YCo2Ga in Pmma, orthorhombic
functional: DFT (r2SCAN)
mean Bader basin volume (Y): 15.7 Å³
mean Bader basin volume (Co): 14.0 Å³
mean Bader basin volume (Ga): 22.2 Å³

ordered Rb0.5Li0.5OsO4 in C2/m, monoclinic
functional: DFT (r2SCAN)
mean Bader basin volume (Rb): 26.1 Å³
mean Bader basin volume (Li): 3.1 Å³
mean Bader basin volume (Os): 13.5 Å³
mean Bader basin volume (O): 17.4 Å³

CrTh2N3 in Immm, orthorhombic
functional: DFT (r2SCAN)
mean Bader basin volume (Cr): 12.2 Å³
mean Bader basin volume (Th): 18.6 Å³
mean Bader basin volume (N): 12.8 Å³

ZnCr3O(PO4)3 in P2_1/m, monoclinic
functional: r2SCAN+U
mean Bader basin volume (Zn): 11.1 Å³
mean Bader basin volume (Cr): 8.1 Å³
mean Bader basin volume (P): 2.8 Å³
mean Bader basin volume (O): 14.3 Å³

Nb6Mo5Pd in Immm, orthorhombic
functional: DFT (r2SCAN)
mean Bader basin volume (Nb): 14.9 Å³
mean Bader basin volume (Mo): 18.2 Å³
mean Bader basin volume (Pd): 19.4 Å³

KS2 in I-42d, tetragonal
functional: r2SCAN+rVV10
mean Bader basin volume (K): 21.5 Å³
mean Bader basin volume (S): 30.9 Å³

beta-KrF2
functional: r2SCAN+rVV10
mean Bader basin volume (Kr): 24.6 Å³
mean Bader basin volume (F): 16.4 Å³

(C6H18N2)Cl2 in P-1, triclinic
functional: r2SCAN+rVV10
mean Bader basin volume (C): 8.7 Å³
mean Bader basin volume (H): 5.4 Å³
mean Bader basin volume (N): 8.8 Å³
mean Bader basin volume (Cl): 34.5 Å³